First-principles data

We ran r2SCAN+rVV10 on Ba₂Mn₂Bi₂O (space group P6₃/mmc) (at a temperature of 600 K) and found that its frequency ω at which the normalized cumulative κ_L of 100 nm grains reaches 50% is 48 cm^-1 and its frequency ω at which the normalized cumulative κ_L of 100 nm grains reaches 90% is 73 cm^-1. When SrSbF₅ (space group Pbcm) (at a temperature of 300 K) is calculated with r2SCAN meta-GGA, the frequency ω at which the normalized cumulative κ_L of 100 nm grains reaches 50% is 48 cm^-1 and the frequency ω at which the normalized cumulative κ_L of 100 nm grains reaches 90% is 294 cm^-1. When orthorhombic perovskite YCoO₃ (at a temperature of 300 K) is calculated with r2SCAN+U, the frequency ω at which the normalized cumulative κ_L of 100 nm grains reaches 50% is 108 cm^-1 and the frequency ω at which the normalized cumulative κ_L of 100 nm grains reaches 90% is 299 cm^-1. When 4H-SnS₂ (at a temperature of 300 K) is calculated with r2SCAN+rVV10, the frequency ω at which the normalized cumulative κ_L of 100 nm grains reaches 50% is 77 cm^-1 and the frequency ω at which the normalized cumulative κ_L of 100 nm grains reaches 90% is 154 cm^-1. We ran r2SCAN+U on Ti2VO6 (space group Pnnm) (at 300 K) and found that its frequency ω at which the normalized cumulative κ_L of 100 nm grains reaches 50% is 96 cm^-1 and its frequency ω at which the normalized cumulative κ_L of 100 nm grains reaches 90% is 284 cm^-1. We ran r2SCAN meta-GGA on Mg₂Te₃O₈ (space group C2/c) (at a temperature of 300 K) and found that its frequency ω at which the normalized cumulative κ_L of 100 nm grains reaches 50% is 55 cm^-1 and its frequency ω at which the normalized cumulative κ_L of 100 nm grains reaches 90% is 264 cm^-1. We ran r2SCAN+U on LiMoO₂ (space group R-3m) (at a temperature of 300 K) and found that its frequency ω at which the normalized cumulative κ_L of 100 nm grains reaches 50% is 132 cm^-1 and its frequency ω at which the normalized cumulative κ_L of 100 nm grains reaches 90% is 437 cm^-1. When Ca₅Ge₃O₁₁ (space group P-1) (at a temperature of 600 K) is calculated with r2SCAN meta-GGA, the frequency ω at which the normalized cumulative κ_L of 100 nm grains reaches 50% is 62 cm^-1 and the frequency ω at which the normalized cumulative κ_L of 100 nm grains reaches 90% is 258 cm^-1. When baryte (BaSO₄) (at a temperature of 300 K) is calculated with r2SCAN meta-GGA, the frequency ω at which the normalized cumulative κ_L of 100 nm grains reaches 50% is 46 cm^-1 and the frequency ω at which the normalized cumulative κ_L of 100 nm grains reaches 90% is 172 cm^-1. When Y₆Al₂SiS₁₄ (space group P3) (at a temperature of 300 K) is calculated with r2SCAN meta-GGA, the frequency ω at which the normalized cumulative κ_L of 100 nm grains reaches 50% is 47 cm^-1 and the frequency ω at which the normalized cumulative κ_L of 100 nm grains reaches 90% is 111 cm^-1. When OsSbS (space group P2₁/c) (at a temperature of 300 K) is calculated with r2SCAN meta-GGA, the frequency ω at which the normalized cumulative κ_L of 100 nm grains reaches 50% is 98 cm^-1 and the frequency ω at which the normalized cumulative κ_L of 100 nm grains reaches 90% is 153 cm^-1. We ran r2SCAN meta-GGA on double perovskite NaNd₂IrO₆ (at a temperature of 600 K) and found that its frequency ω at which the normalized cumulative κ_L of 100 nm grains reaches 50% is 57 cm^-1 and its frequency ω at which the normalized cumulative κ_L of 100 nm grains reaches 90% is 312 cm^-1.